With r2SCAN, we obtain for CuInCl4 [P2/m] (remark: doubtful) a directionally averaged hole effective mass (harmonic mean) of 4.456 m_0.
Calculations on Y3TlZnP4 [P-43m] (-1.6% uniaxial strain along [111]) with PBE yield a directionally averaged hole effective mass (harmonic mean) of 0.813 m_0, an energy relative to the unstrained structure of 0.461 meV atom⁻¹ and a tension-positive uniaxial stress of -0.271 GPa.
With mBJ, we obtain for AlBP2 [Pm] (under uniaxial strain of -1% in the [001] direction) a directionally averaged hole effective mass (harmonic mean) of 0.424 m_0.
Calculations on Mg3ZnS3Se [Pmm2] with GLLB-SC (remark: doubtful) yield a directionally averaged hole effective mass (harmonic mean) of 0.725 m_0.